First-principles data

## monoclinic In3Al5Sb8 (Pm, No. 6), tellurium substituting for antimony (Te_Sb) (site 4 of 8), 1 in every 16 substituted
PBEsol results
lattice parameter a: 7.732 angstrom
unit-cell edge length b: 4.490 angstrom
length of lattice vector c: 14.77 angstrom
average nearest-neighbor distance at the 4-coordinate dopant site: 2.810 angstrom
per-atom volume change ΔV/V_0: 1.103 %

## tetragonal MgPbO2 (P4mm, No. 99)
rev-vdW-DF2 results
lattice parameter a: 3.996 angstrom
length of lattice vector c: 13.50 angstrom

## TaGa3 (I4/mmm)
PBE results
lattice parameter a: 3.831 angstrom
length of lattice vector c: 8.755 angstrom
mass density: 10.09 g cm⁻³
avg. NN distance r_NN: 2.709 angstrom
mean nearest-neighbour (NN) distance of gallium for a coordination number of 12: 2.842 angstrom
experimental value: a = 3.796, c = 8.704 Å (D022)

## Hf3W3C5 (Cm), B substituting for C (site 3 of 3), 20% B
PBEsol results
lattice parameter a: 5.484 angstrom
unit-cell edge length b: 9.411 angstrom
length of lattice vector c: 5.518 angstrom
average nearest-neighbor distance at the 6-coordinate dopant site: 2.246 angstrom
per-atom volume change ΔV/V_0: 1.972 %

## trigonal Ga6PAs5 (P3m1, No. 156), beryllium substituting for gallium (Be_Ga) (site 4 of 6), 1 in every 18 substituted
PBEsol results
lattice parameter a: 3.955 angstrom
length of lattice vector c: 19.36 angstrom
average nearest-neighbor distance at the 4-coordinate dopant site: 2.259 angstrom
per-atom volume change ΔV/V_0: -1.613 %

## HfZrN2 (P-6m2), Se substituting for N, 12.5% Se
PBEsol results
lattice parameter a: 3.218 angstrom
length of lattice vector c: 5.592 angstrom
average nearest-neighbor distance at the 6-coordinate dopant site: 2.503 angstrom
per-atom volume change ΔV/V_0: 8.568 %

## half-Heusler YNiBi (F-43m, No. 216), lead substituting for bismuth (Pb_Bi), 1 in every 8 substituted
PBEsol results
lattice parameter a: 6.396 angstrom
average nearest-neighbor distance at the 4-coordinate dopant site: 2.778 angstrom
per-atom volume change ΔV/V_0: 0.321 %

## hexagonal TaMo3N4 (P-6m2, No. 187), niobium substituting for tantalum (Nb_Ta), 1 in every 4 substituted
PBEsol results
lattice parameter a: 2.859 angstrom
length of lattice vector c: 11.34 angstrom
average nearest-neighbor distance at the 6-coordinate dopant site: 2.181 angstrom
per-atom volume change ΔV/V_0: -0.004 %

## orthorhombic VTaO4 (Cmmm, No. 65)
PBEsol results
lattice parameter a: 6.556 angstrom
unit-cell edge length b: 6.660 angstrom
length of lattice vector c: 2.995 angstrom
mass density: 7.514 g cm⁻³
avg. NN distance r_NN: 1.987 angstrom
min. internuclear distance: 1.979 angstrom

## Ga2AlN3 (P3m1), C substituting for N (site 5 of 6), 5.56% C
PBE results
lattice parameter a: 3.188 angstrom
length of lattice vector c: 15.61 angstrom
average nearest-neighbor distance at the 4-coordinate dopant site: 1.968 angstrom
per-atom volume change ΔV/V_0: 0.588 %

## orthorhombic W3Ti5Si6Ge2 (Pmm2, No. 25)
r²SCAN results
lattice parameter a: 3.106 angstrom
unit-cell edge length b: 7.958 angstrom
length of lattice vector c: 9.714 angstrom

## CuAu-I ordered InGaAs2 (P-4m2), Sn substituting for In, 25% Sn
PBEsol results
lattice parameter a: 4.172 angstrom
length of lattice vector c: 5.943 angstrom
average nearest-neighbor distance at the 4-coordinate dopant site: 2.664 angstrom
per-atom volume change ΔV/V_0: 1.851 %

## trigonal TaWMo5P7 (P3m1, No. 156)
PBE results
lattice parameter a: 3.255 angstrom
length of lattice vector c: 22.53 angstrom

## monoclinic Si4CGe3 (Pm, No. 6), sulfur substituting for carbon (S_C) (site 2 of 2), 1 in every 4 substituted
PBE results
lattice parameter a: 6.565 angstrom
unit-cell edge length b: 3.881 angstrom
length of lattice vector c: 12.33 angstrom
average nearest-neighbor distance at the 4-coordinate dopant site: 2.467 angstrom
per-atom volume change ΔV/V_0: 3.699 %

## SnF2 (P41212), Ga substituting for Sn, 1 in 8
PBE results
lattice parameter a: 5.220 angstrom
length of lattice vector c: 8.402 angstrom
average nearest-neighbor distance at the 4-coordinate dopant site: 2.013 angstrom
per-atom volume change ΔV/V_0: -1.727 %

## θ-CuGa2, lead substituting for gallium (Pb_Ga), 1 in every 16 substituted
PBEsol results
lattice parameter a: 2.849 angstrom
length of lattice vector c: 5.838 angstrom
average nearest-neighbor distance at the 9-coordinate dopant site: 2.848 angstrom
per-atom volume change ΔV/V_0: 3.671 %

## cubic MnPd2Li (Fm-3m, No. 225), bismuth substituting for lithium (Bi_Li), 1 in every 8 substituted
PBEsol results
lattice parameter a: 6.081 angstrom
average nearest-neighbor distance at the 8-coordinate dopant site: 2.733 angstrom
per-atom volume change ΔV/V_0: 3.372 %

## monoclinic MgCd2ZnO4 (Pm, No. 6)
r²SCAN results
lattice parameter a: 5.480 angstrom
unit-cell edge length b: 3.396 angstrom
length of lattice vector c: 6.007 angstrom

## fluorite CdF2 (Fm-3m)
PBEsol results
lattice parameter a: 5.396 angstrom
mass density: 6.359 g cm⁻³
avg. NN distance r_NN: 2.337 angstrom
mean nearest-neighbour (NN) distance of cadmium for a coordination number of 8: 2.337 angstrom
experimental value: a = 5.398 Å (CaF2 type, powder, 303 K, X-ray diffraction), density 6.33 g/cm³ (298 K)

## HgSbS3, sheet
PBEsol results
lattice parameter a: 6.434 angstrom
unit-cell edge length b: 6.474 angstrom
avg. NN distance r_NN: 2.378 angstrom
separation of the outermost nuclei along the surface normal: 5.146 angstrom
⟨d_NN⟩ for S: 2.359 angstrom

## AuSb2 (Pa-3), Sn substituting for Sb, 6.25% Sn
PBEsol results
lattice parameter a: 6.665 angstrom
average nearest-neighbor distance at the 4-coordinate dopant site: 2.799 angstrom
per-atom volume change ΔV/V_0: -0.290 %

## Ba2LaTaO6 (R-3)
PBEsol results
lattice parameter a: 6.122 angstrom
length of lattice vector c: 14.65 angstrom

## tetragonal AgSrN (P4_2/mmc, No. 131), oxygen substituting for nitrogen (O_N), 1 in every 8 substituted
PBE results
lattice parameter a: 4.122 angstrom
length of lattice vector c: 7.187 angstrom
average nearest-neighbor distance at the 2-coordinate dopant site: 2.110 angstrom
per-atom volume change ΔV/V_0: 0.752 %

## trigonal Zr2SSe3 (P3m1, No. 156), phosphorus substituting for selenium (P_Se) (site 2 of 3), 1 in every 12 substituted
rev-vdW-DF2 results
lattice parameter a: 3.734 angstrom
length of lattice vector c: 11.97 angstrom
average nearest-neighbor distance at the 3-coordinate dopant site: 2.568 angstrom
per-atom volume change ΔV/V_0: -1.740 %